Simulation summary

At the r2SCAN+rVV10 level, the (101) facet of Tm(NO<sub>3</sub>)<sub>3</sub> (thulium(III) nitrate) (#14) (terminated by O (out of NO<sub>3</sub>), with O (out of NO), a half-occupied layer of O, N (out of NO), TmO, NO<sub>2</sub> (out of NO<sub>3</sub>) and NO<sub>2</sub> beneath, from the bulk band edges) (remark: 4f levels left out) shows an ionization potential of 8.1 eV.
At the r2SCAN+rVV10 level, a self-trapped hole polaron in C<sub>11</sub>H<sub>10</sub>Cu<sub>2</sub>I<sub>2</sub>N<sub>2</sub>S (#2) shows a trapping energy of 0.12 eV, a level above valence band of 0.29 eV and a distortion energy of 0.17 eV.
According to r2SCAN with HSE06 band edges, interstitial Hg in HgZnS2 (Pmn21) (in the growth that favours it most) (remark: further charges may be stable) has a formation energy with Fermi level in mid gap of 1.44 eV.
According to r2SCAN with HSE06 band edges, H<sub>i</sub> in magnesium cadmium zinc oxide (MgCd<sub>2</sub>ZnO<sub>4</sub>) (#74) has a transition level above valence band (+1/0) of 1.92 eV and a transition level below conduction band (+1/0) of 0.01 eV.
According to r²SCAN, an intermetallic Ta<sub>2</sub>AuAl(101) slab (#139) (terminated by a half-occupied layer of Au, with Ta beneath) has a surface energy of 2.6 J/m².
According to r²SCAN, diffusion of interstitial Li in indium gallium arsenide (InGaAs<sub>2</sub>) (#115) (ordered zinc-blende, q=+1) has a migration barrier (within the (0 0 1) plane) of 0.52 eV and a upper bound on the migration barrier (in all three dimensions) of 0.59 eV.
According to r²SCAN, a chemically disordered alloy of Au<sub>3</sub>In<sub>0.25</sub>Sc<sub>0.75</sub> (#59) has a volume of 18 Å³ per atom.
At the r2SCAN with HSE06 band edges level, N<sub>O</sub> in α-zinc pyrovanadate (#15) (8f (0.22, 0.27, 0.36)) shows a unpaired electrons (charge +1) of 2, a unpaired electrons (charge 0) of 1 and a unpaired electrons (charge -1) of 0.00.
At the r²SCAN level, the (10-11) surface of ZnWN2 (P63mc) (ending in W over N) shows a work function of 4.6 eV.
At the r²SCAN level, an intermetallic Zr<sub>2</sub>Ni<sub>2</sub>GaBi(001) slab (#122) (terminated by a half-occupied layer of Ni, with Zr beneath, from the bulk band edges) shows an ionization potential of 4.4 eV.
According to r2SCAN+rVV10 with HSE06 band edges, TiGeTe<sub>6</sub> (#12) has a p type limit above valence band of -0.23 eV and a n type limit below conduction band of -0.06 eV.
At the DD-RSH-CAM level, V<sub>S</sub> in sodium indium tin sulfide (NaInSnS<sub>4</sub>) (#82) (remark: further charges may be stable) shows a transition level above valence band (+2/0) of 1.70 eV, a transition level below conduction band (+2/0) of 2.25 eV, a transition level above valence band (0/-2) of 3.55 eV and a transition level below conduction band (0/-2) of 0.40 eV.
According to r2SCAN with HSE06 band edges, Cu vacancy in CaCu2O4 (I41/a) (in equilibrium with the phases into which the crystal would decompose) (remark: further charges may be stable) has a formation energy with Fermi level in mid gap of 3.14 eV.
At the HSE level, C<sub>P</sub> in Be<sub>2</sub>Sn<sub>2</sub>As<sub>3</sub>P (#5) shows a transition level above valence band (0/-1) of 0.03 eV and a transition level below conduction band (0/-1) of 1.33 eV.
According to r2SCAN with HSE06 band edges, V<sub>Zn</sub> in minrecordite CaZn(CO<sub>3</sub>)<sub>2</sub> (in the growth limit that most favours this defect) (remark: further charges may be stable) has a formation energy with Fermi level at valence band top (charge +2) of 4.08 eV, a formation energy with Fermi level at valence band top (charge -1) of 4.56 eV and a formation energy with Fermi level at valence band top (charge -2) of 6.69 eV.
At the r2SCAN with HSE06 band edges level, Pb on Bi's site in BiGaTeO6 (P312) shows an emission width at 300 K (electron capture at charge 0) of 0.54 eV.